DFT results

## (010) Ti5In surface (space group Amm2), film 5.9 angstroms in thickness
r2SCAN+D3(BJ) results
remark: doubtful: the cells may differ in a second way, such as a distortion that only some of them made, so their differences needn't come from the stated change
surface energy γ: 1.94 J/m^2

## MgZnO2 (space group Pmc21), (010) surface, 16.8 Å film
SCAN results
remark: doubtful: it includes the strain energy of another functional's geometry
surface energy γ: 1.46 J/m^2

## (001) MnZrS3 surface (space group P21/m), film 14.4 angstroms in thickness
MACE-MPA-0 (machine-learned potential) results
surface energy γ: 0.26 J/m^2

## (001) Zn4Ga5Al2 surface (space group C2/m), film 12.1 angstroms in thickness
DFT (LDA) results
remark: doubtful: it includes the strain energy of another functional's geometry
surface energy γ: 1.11 J/m^2

## (100) UNi2As2 surface (space group P4/nmm), film 8.3 angstroms in thickness
DFT (LDA) results
remark: doubtful: it includes the strain energy of another functional's geometry
surface energy γ: 1.29 J/m^2

## (10-10) Y3Ag2Al surface (space group P-3m1), film 13.1 angstroms in thickness
r2SCAN+SOC results
surface energy γ: 1.18 J/m^2

## (11-20) FeCo3Ni2 surface (space group P3m1), film 7.4 angstroms in thickness
EAM (force field) results
surface energy γ: 2.12 J/m^2

## (110) TaIr4Al5 surface (space group P4/mmm), film 8.3 angstroms in thickness
SCAN+rVV10 results
remark: doubtful: it includes the strain energy of another functional's geometry
surface energy γ: 2.67 J/m^2

## (10-11) potassium metatantalate surface (space group R-3), film 13.6 angstroms in thickness
DFT (r2SCAN) results
surface energy γ: 0.59 J/m^2

## (11-20) RuCoPbO6 surface (space group P312), film 10.1 angstroms in thickness
CHGNet 0.3.0 (machine-learned potential) results
surface energy γ: 0.30 J/m^2

## (010) CuAlSTe surface (space group Cc), film 15.9 angstroms in thickness
PBEsol+D3(BJ) results
remark: doubtful: it includes the strain energy of another functional's geometry
surface energy γ: 0.81 J/m^2

## (100) CoNiSi4 surface (space group Pmmn), film 3.8 angstroms in thickness
DFT (r2SCAN) results
surface energy γ: 1.67 J/m^2

## Mn2CuAs2O8 (space group P-1), (001) surface, 18.5 Å film
DFT (PBEsol) results
surface energy γ: 0.37 J/m^2

## (100) KNa2P surface (space group Pmmn), film 19.6 angstroms in thickness
DFT (r2SCAN) results
surface energy γ: 0.51 J/m^2

## (10-10) ScZr2N3 surface (space group P-3m1), film 5.5 angstroms in thickness
TM results
remark: doubtful: it includes the strain energy of another functional's geometry
surface energy γ: 3.33 J/m^2

## (001) YPdGe2 surface (space group Cmcm), film 8.5 angstroms in thickness
DFT (r2SCAN) results
surface energy γ: 0.92 J/m^2

## (101) Au8Al surface (space group I4/mmm), film 14.4 angstroms in thickness
DFT (LDA) results
remark: doubtful: it includes the strain energy of another functional's geometry
surface energy γ: 1.63 J/m^2

## (0001) Ir2Rh surface (space group P-3m1), film 13.2 angstroms in thickness
DFT (LDA) results
remark: doubtful: it includes the strain energy of another functional's geometry
surface energy γ: 2.85 J/m^2

## CaYPt4In2 (space group P-6m2), (11-20) surface, 11.3 Å film
DFT (PBEsol) results
surface energy γ: 1.23 J/m^2

## (100) Ir8Rh surface (space group I4/mmm), film 8.1 angstroms in thickness
hybrid DFT (HSE06) results
remark: doubtful: it includes the strain energy of another functional's geometry
surface energy γ: 3.35 J/m^2

## (11-20) ordered Mg0.25Hg0.75Te surface (space group R3m), film 4.6 angstroms in thickness
DFT (PBEsol) results
surface energy γ: 0.18 J/m^2

## (110) Sn5Te6 surface (space group C2/m), film 12.4 angstroms in thickness
DFT (PBEsol) results
surface energy γ: 0.26 J/m^2

## (110) Cu2HgSiS2Se2 surface (space group Fmm2), film 13.9 angstroms in thickness
rMS-RPBEl results
remark: doubtful: it includes the strain energy of another functional's geometry
surface energy γ: 0.30 J/m^2

## (001) YWN3 surface (space group C2/c), film 11.6 angstroms in thickness
PET-MAD-S 1.6 (machine-learned potential) results
surface energy γ: 1.78 J/m^2

## FeCo5Ni2 (space group I4/mmm), (100) surface, 8.7 Å film
EAM (force field) results
surface energy γ: 1.98 J/m^2

## (10-10) Sc2Mn3Ge surface (space group P63/mmc), film 4.2 angstroms in thickness
DFT (r2SCAN) results
remark: doubtful: it includes the strain energy of another functional's geometry
surface energy γ: 1.47 J/m^2

## Mg5Ga2 (space group C2/c), (001) surface, 9.1 Å film
DFT (PBEsol) results
surface energy γ: 0.79 J/m^2

## (010) Cu2GeS2Se surface (space group Imm2), film 16.8 angstroms in thickness
HISS results
remark: doubtful: it includes the strain energy of another functional's geometry
surface energy γ: 0.34 J/m^2

## Be2Zn3Se5 (space group R3m), (11-20) surface, 3.8 Å film
r2SCAN+SOC results
remark: doubtful: it includes the strain energy of another functional's geometry
surface energy γ: 0.31 J/m^2

## HfZrW2C4 (space group C2/m), (010) surface, 7.9 Å film
HSE12s results
remark: doubtful: it includes the strain energy of another functional's geometry
surface energy γ: 3.21 J/m^2

## (11-20) lanthanum sulfofluoride surface (space group P-6m2), film 12.3 angstroms in thickness
SevenNet-0 (machine-learned potential) results
surface energy γ: 0.70 J/m^2

## (100) Sc5CO5 surface (space group C2/m), film 4.7 angstroms in thickness
AM05 results
remark: doubtful: it includes the strain energy of another functional's geometry
surface energy γ: 2.64 J/m^2